{"compound": "LaIr2P", "space_group": "Cmcm", "method": "DFT (r2SCAN)", "net magnetization [μ_B/atom]": 0.00}
{"compound": "La₈Sc₇GaO₂₄", "space_group": "P1̄", "method": "hybrid DFT (HSE06)", "net magnetization [μ_B/atom]": 0.00}
{"compound": "SrTm2O4", "space_group": "Pnma", "method": "r2SCAN+rVV10", "remark": "4f moments left out", "net magnetization [μ_B/atom]": 0.00}
{"compound": "Ti₃VC₄", "space_group": "Cmmm", "method": "DFT (r2SCAN)", "net magnetization [μ_B/atom]": 0.00}
{"compound": "Sc3MoO6", "space_group": "Ia-3", "method": "r2SCAN+U", "net magnetization [μ_B/atom]": 0.00}
{"compound": "YAl₃N₄", "space_group": "Cm", "method": "r2SCAN+rVV10", "net magnetization [μ_B/atom]": 0.00}
{"compound": "CaGd₄O₇", "space_group": "P1̄", "method": "hybrid DFT (HSE06)", "remark": "the magnetic order is undecided", "net magnetization [μ_B/atom]": 0.29}
{"compound": "BaTh₃₁", "space_group": "Pm3̄m", "method": "DFT (PBEsol)", "net magnetization [μ_B/atom]": 0.00}
{"compound": "Ta₂₄W₇Cu", "space_group": "Fm3̄m", "method": "DFT (r2SCAN)", "net magnetization [μ_B/atom]": 0.00}
{"compound": "CuGaTeS", "space_group": "Cc", "method": "DFT (r2SCAN)", "net magnetization [μ_B/atom]": 0.00}
{"compound": "PbYCuS₃", "space_group": "Pnma", "method": "DFT (r2SCAN)", "net magnetization [μ_B/atom]": 0.00}
{"compound": "Sr₃Sn₂O₇", "space_group": "I4/mmm", "method": "DFT (r2SCAN)", "net magnetization [μ_B/atom]": 0.00}
{"compound": "YNi2B2", "space_group": "C2/c", "method": "DFT (r2SCAN)", "net magnetization [μ_B/atom]": 0.00}
{"compound": "CaTi3Bi4", "space_group": "Fmmm", "method": "DFT (r2SCAN)", "net magnetization [μ_B/atom]": 0.00}
{"compound": "ZrCoIn", "space_group": "P-62m", "method": "r2SCAN+rVV10", "remark": "the magnetic order is undecided", "net magnetization [μ_B/atom]": 0.11}
{"compound": "ordered Cd₀.₈Zn₀.₂O", "space_group": "R3m", "method": "HSEsol", "net magnetization [μ_B/atom]": 0.00}
{"compound": "Mo₂FeB₂", "space_group": "P4/mbm", "method": "DFT (r2SCAN)", "net magnetization [μ_B/atom]": 0.00}
{"compound": "Mo₈O₁₅", "space_group": "Pmm2", "method": "r2SCAN+U", "remark": "the magnetic order is undecided", "net magnetization [μ_B/atom]": 0.70}
{"compound": "Mg₂HgF₆", "space_group": "P4₂/mnm", "method": "r2SCAN+rVV10", "net magnetization [μ_B/atom]": 0.00}
{"compound": "Nb₃CP", "space_group": "Cmcm", "method": "DFT (r2SCAN)", "net magnetization [μ_B/atom]": 0.00}
{"compound": "ordered MgTe₀.₂Se₀.₈", "space_group": "I4̄m2", "method": "r2SCAN+rVV10", "net magnetization [μ_B/atom]": 0.00}
{"compound": "Cd8Be8O15S", "space_group": "C2", "method": "r2SCANh", "net magnetization [μ_B/atom]": 0.00}
{"compound": "Ga₄GeSb₂Se", "space_group": "I4̄2m", "method": "HSE06+D3", "net magnetization [μ_B/atom]": 0.00}
{"compound": "SrGa₂S₄", "space_group": "Cccm", "method": "DFT (r2SCAN)", "net magnetization [μ_B/atom]": 0.00}